{"compound": "corundum (alumina)", "system": "F–vacancy defect pair (F_O–V_Al)", "method": "PBE0", "remark": "v_Al can rearrange into a lower defect", "pair binding energy (positive if bound) for (F_O-V_Al)⁰ formed from F_O⁺ + V_Al⁻ [eV]": 1.60, "pair binding energy (positive if bound) for (F_O-V_Al)⁻ formed from F_O⁺ + V_Al²⁻ [eV]": 1.70, "pair binding energy (positive if bound) for (F_O-V_Al)²⁻ formed from F_O⁺ + V_Al³⁻ [eV]": 1.83}
{"compound": "α-quartz silica", "system": "F–F defect pair (F_O–Fᵢ)", "method": "HSE", "remark": "the host may rearrange around F_O(0); F_i can rearrange into a lower defect", "pair binding energy (positive if bound) for neutral pair from neutral constituents [eV]": 6.58}
{"compound": "ordered Hf₀.₅Zr₀.₅O₂", "space_group": "Pc", "system": "La–Ti defect pair (La_Zr–Ti_Hf), an ordered alloy", "method": "r²SCAN", "pair binding energy (positive if bound) for (La_Zr-Ti_Hf)⁰ formed from La_Zr⁰ + Ti_Hf⁰ [eV]": 0.36, "pair binding energy (positive if bound) for (La_Zr-Ti_Hf)⁻ formed from La_Zr⁻ + Ti_Hf⁰ [eV]": 0.23, "pair binding energy (positive if bound) for (La_Zr-Ti_Hf)²⁻ formed from La_Zr⁻ + Ti_Hf⁻ [eV]": 0.06, "pair binding energy (positive if bound) for (La_Zr-Ti_Hf)³⁻ formed from La_Zr⁻ + Ti_Hf²⁻ [eV]": -0.13}
{"compound": "rutile germanium dioxide", "space_group": "P4₂/mnm", "system": "F–F defect pair (F_O–F_O)", "method": "PBE0", "pair binding energy (positive if bound) for (F_O-F_O)²⁺ formed from F_O⁺ + F_O⁺ [eV]": -0.25}
{"compound": "zinc-blende indium phosphide", "space_group": "F4̄3m", "system": "P–vacancy defect pair (P_In–V_In)", "method": "HSE", "remark": "P_In–v_In can rearrange into a lower defect; v_In can rearrange into a lower defect", "pair binding energy (positive if bound) for E_F = E_v + E_g/2 [eV]": 1.59, "pair binding energy (positive if bound) for n-type limit, E_F = E_c [eV]": 1.25}
{"compound": "hafnon (hafnium silicate)", "system": "Ti–vacancy defect pair (Ti_Hf–V_Si)", "method": "r²SCAN", "remark": "Ti_Hf–v_Si can rearrange into a lower defect; v_Si can rearrange into a lower defect", "pair binding energy (positive if bound) for (Ti_Hf-V_Si)⁻ formed from Ti_Hf⁰ + V_Si⁻ [eV]": 0.72, "pair binding energy (positive if bound) for (Ti_Hf-V_Si)³⁻ formed from Ti_Hf⁰ + V_Si³⁻ [eV]": 1.14}
{"compound": "wurtzite gallium nitride", "system": "Ca–Sn defect pair (Ca_Ga–Sn_Ga)", "method": "HSE", "pair binding energy (positive if bound) for p-type limit, E_F = E_v [eV]": 0.16, "pair binding energy (positive if bound) for E_F = E_v + E_g/2 [eV]": 0.44, "pair binding energy (positive if bound) for n-type limit, E_F = E_c [eV]": 0.44, "pair binding energy (positive if bound) for neutral pair from neutral constituents [eV]": 3.15}
{"compound": "ferroelectric orthorhombic hafnium oxide", "system": "Ti–vacancy defect pair (Ti_Hf–V_Hf)", "method": "r²SCAN", "remark": "Ti_Hf–v_Hf(-4) may not be converged; Ti_Hf–v_Hf can rearrange into a lower defect; v_Hf(-4) may not be converged; v_Hf can rearrange into a lower defect", "pair binding energy (positive if bound) for (Ti_Hf-V_Hf)⁴⁻ formed from Ti_Hf⁰ + V_Hf⁴⁻ [eV]": 0.50}